{"formula": "cubic Co4GaHf3", "sg": "Im-3m", "xc": "HSE06", "density of electronic states g(E) within roughly 0.4 eV on either side of the Fermi level [states/eV per atom]": 0.353, "spin polarisation in the vicinity of the Fermi level [%]": 55.42, "maximum spin magnetic moment on a single atom [Bohr magnetons]": 1.472, "ΔE_mix vs. Pm-3m CoGa and Pm-3m CoHf [meV atom⁻¹]": 11.23}
{"formula": "tetragonal FeZr2", "xc": "HISS", "density of electronic states g(E) within roughly 0.4 eV on either side of the Fermi level [states/eV per atom]": 0.671, "highest Gamma-point phonon wavenumber of the calculated cell [1/cm]": 273.7}
{"formula": "HfZrNi4Cu6", "sg": "Immm", "xc": "r²SCAN", "density of electronic states g(E) within roughly 0.4 eV on either side of the Fermi level [states/eV per atom]": 0.550, "highest Gamma-point phonon wavenumber of the calculated cell [1/cm]": 366.8, "ΔE_mix vs. P6/mmm ZrNi2Cu3 and P6/mmm HfNi2Cu3 [meV atom⁻¹]": 0.197}
{"formula": "tetragonal CuMoNiTi3", "sg": "I4/mmm", "case": "(110)-plane biaxial strain: +2%", "xc": "r2SCAN+rVV10", "density of electronic states g(E) within roughly 0.4 eV on either side of the Fermi level [states/eV per atom]": 1.062, "strain energy E_s [meV atom⁻¹]": 6.284, "average in-plane stress (tensile positive) [GPa]": 3.698}
{"formula": "orthorhombic Au2MgMn2Sn", "sg": "Imm2", "xc": "N12", "remark": "not the ground state; doubtful: it relaxed to a cell whose proportions differ from the given one's by over 8%", "density of electronic states g(E) within roughly 0.4 eV on either side of the Fermi level [states/eV per atom]": 0.848, "spin polarisation in the vicinity of the Fermi level [%]": -40.80, "maximum spin magnetic moment on a single atom [Bohr magnetons]": 3.276, "ΔE_mix vs. F-43m MgMn4Sn and F-43m MgAu4Sn [meV atom⁻¹]": 127.5}
{"formula": "monoclinic AlCaIr2Y", "sg": "C2", "xc": "GGA-PBEsol", "density of electronic states g(E) within roughly 0.4 eV on either side of the Fermi level [states/eV per atom]": 0.489}
{"formula": "cubic IrSbTi6", "sg": "Pm-3", "xc": "HSE06", "density of electronic states g(E) within roughly 0.4 eV on either side of the Fermi level [states/eV per atom]": 0.638, "G_Hill [GPa]": 56.90, "VRH-averaged elastic modulus E [GPa]": 152.2, "highest Gamma-point phonon wavenumber of the calculated cell [1/cm]": 352.3, "ΔE_mix vs. Pm-3n Ti3Ir and Pm-3n Ti3Sb [meV atom⁻¹]": -23.75, "Poisson's ratio (Hill)": 0.338}
{"formula": "orthorhombic Au2GaLaZn", "sg": "F222", "xc": "r²SCAN", "density of electronic states g(E) within roughly 0.4 eV on either side of the Fermi level [states/eV per atom]": 0.572}
{"formula": "hexagonal Fe3GaSb2", "sg": "P6/mmm", "xc": "BEEF-vdW", "density of electronic states g(E) within roughly 0.4 eV on either side of the Fermi level [states/eV per atom]": 0.946, "maximum spin magnetic moment on a single atom [Bohr magnetons]": 1.916}
{"formula": "G-phase Al12Mn", "xc": "AM05", "density of electronic states g(E) within roughly 0.4 eV on either side of the Fermi level [states/eV per atom]": 0.296}
{"formula": "tetragonal TiZr2", "sg": "I4/mmm", "xc": "r²SCAN", "density of electronic states g(E) within roughly 0.4 eV on either side of the Fermi level [states/eV per atom]": 1.685, "direction-averaged Drude plasma frequency [eV]": 4.880, "Drude plasma frequency for light polarized in the basal plane [eV]": 4.799, "c-axis unscreened plasma energy [eV]": 5.038, "direction-averaged ρλ [10⁻¹⁶ Ω m²]": 7.722, "basal-plane ρλ [10⁻¹⁶ Ω m²]": 7.939}
{"formula": "NbVPt3Zn", "sg": "I4/mmm", "xc": "GGA-PBEsol", "density of electronic states g(E) within roughly 0.4 eV on either side of the Fermi level [states/eV per atom]": 0.590, "G_Hill [GPa]": 113.2, "VRH-averaged elastic modulus E [GPa]": 292.8, "highest Gamma-point phonon wavenumber of the calculated cell [1/cm]": 267.0, "ΔE_mix vs. P4/mmm V2Pt3Zn and P4/mmm Nb2Pt3Zn [meV atom⁻¹]": 6.973, "Poisson's ratio (Hill)": 0.293}
{"formula": "hexagonal C2GeTi3", "sg": "P6_3/mmc", "xc": "r2SCAN+rVV10", "density of electronic states g(E) within roughly 0.4 eV on either side of the Fermi level [states/eV per atom]": 0.306}
{"formula": "cubic Ir2Nd", "sg": "Fd-3m", "xc": "LDA", "density of electronic states g(E) within roughly 0.4 eV on either side of the Fermi level [states/eV per atom]": 3.053, "spin polarisation in the vicinity of the Fermi level [%]": 80.69, "maximum spin magnetic moment on a single atom [Bohr magnetons]": 3.113}
{"formula": "AlCd", "sg": "P-6m2", "case": "1 + 1 superlattice", "xc": "WC", "density of electronic states g(E) within roughly 0.4 eV on either side of the Fermi level [states/eV per atom]": 0.405}
{"formula": "trigonal MoN6W5", "sg": "P3m1", "xc": "r²SCAN", "density of electronic states g(E) within roughly 0.4 eV on either side of the Fermi level [states/eV per atom]": 0.650}